r2SCAN gives monoclinic GaPdAg3O4 (#10) a theoretical density of 7.69 g/cm3, an energy relative to competing phases of 22 meV per atom, an energy of cohesion of 3.79 eV per atom and a density of states at the Fermi level of 0.04 per eV per atom. r²SCAN+rVV10 predicts that orthorhombic RuTiTeO7 (#20) (remark: the magnetic order is undecided) has a highest magnetic moment on any atom of 1.02 μ_B, a spontaneous magnetization of 0.22 T, a Fermi-level spin polarization magnitude of 99 % and an E(lowest non-FM order) − E(FM) of 0.0 meV per magnetic atom. r2SCAN gives monoclinic NbNi2Si (#8) a theoretical density of 7.83 g/cm3, an energy relative to competing phases of 85 meV per atom, an energy of cohesion of 5.65 eV per atom and a density of states at the Fermi level of 0.57 per eV per atom. r²SCAN+U gives cubic WFe3O6 (#205) a bulk modulus B of 123 GPa. PET-MAD, harmonic, on a structure that the potential relaxed and DFT didn't predicts that tetragonal AlIn2 (#129) has a lowest zone-center optical phonon frequency (MLIP, imaginary shown as negative) of -4 cm-1, a maximum phonon frequency at Γ from a machine-learned interatomic potential (no NAC) of 329 cm-1, a lowest vibrational wavenumber among modes that double the unit cell (machine-learned force field, negative when imaginary) of -5 cm-1 and a maximum phonon frequency (machine-learning potential) of 335 cm-1. r2SCAN predicts that orthorhombic ZnCuSrF7 (#74) has a calculated Eg of 1.04 eV. r2SCAN gives monoclinic Mo3InO3 (#12) a theoretical density of 7.35 g/cm3, an energy of cohesion of 5.26 eV per atom and a density of states at the Fermi level of 0.273 per eV per atom. r²SCAN+U predicts that rhombohedral Rh7Mn9Li6O32 (#166) (element: Li) has a calculated Eg (Li fully extracted) of 0.00 eV. r²SCANh predicts that monoclinic GaNaH4 (#14) (remark: the crystal is unstable) has a H2 release energy of -0.80 eV per molecule. r²SCAN+U gives triclinic V4O5F7 (#1) an average volume per atom of 12.3 A^3/atom. r²SCAN+rVV10 gives the (1 0 1) orthorhombic Bi3V surface (#62) a vacuum work function of 4.42 eV. r2SCAN predicts that cubic Fe2Ti2C (#227) has a formation energy per atom of -0.38 eV per atom.